When trigonal LuYO3 (P3m1) is calculated with GGA-PBEsol, the elastic Debye temperature is 356.0 K.
We ran PET-OMAD-S (machine-learned potential) on monoclinic In2Al8P5Sb5 (Cm) and found that its elastic Debye temperature is 308.1 K.
When L10 titanium aluminide is calculated with GGA-PBEsol, the elastic Debye temperature is 564.3 K.
When cubic WTaFe2 (Fm-3m) is calculated with r²SCAN, the elastic Debye temperature is 320.4 K.
We ran GGA-PBEsol on trigonal CSi5 (P3m1) and found that its elastic Debye temperature is 614.2 K.
We ran r²SCAN+D3(BJ) on MgGeAs2 (I-42d) and found that its elastic Debye temperature is 303.9 K.
When monoclinic Al2TaSbO8 (Cm) is calculated with GGA-PBEsol, the elastic Debye temperature is 541.9 K.
We ran GGA-PBEsol on tetragonal Li4AsH (I41/a) and found that its elastic Debye temperature is 323.0 K.
In experiments on Co (Fm-3m), the Debye temperature is 410 K (cubic). When beta-cobalt is calculated with revPBE, the elastic Debye temperature is 493.3 K.
We ran MACE-MPA-0 (machine-learned potential) on orthorhombic In3As2Sb (Imm2) and found that its elastic Debye temperature is 191.8 K.
When In2Te5 (I4/m) is calculated with rev-vdW-DF2, the elastic Debye temperature is 160.2 K.
We ran r²SCAN on orthorhombic NaAuO (Cmme) and found that its elastic Debye temperature is 122.8 K.
We ran GGA-PBEsol on B2 MgAg and found that its elastic Debye temperature is 289.5 K.
Experiment gives GaAs (zinc blende, F-43m) a hole mass of 0.5 m_e. Experiment gives GaAs (zincblende, F-43m) a Debye temperature of 344 K (300 K). When wurtzite gallium arsenide (P63mc) is calculated with GGA-PBE, the elastic Debye temperature is 318.7 K and the hole mass (harmonic mean over directions) is 0.090 m_e.
We ran rigid-ion Morse (force field) on fluorite zirconia and found that its elastic Debye temperature is 761.5 K.
When tetragonal CdHgSe2 (P-4m2) is calculated with PET-MAD-S 1.6 (machine-learned potential), the elastic Debye temperature is 156.2 K.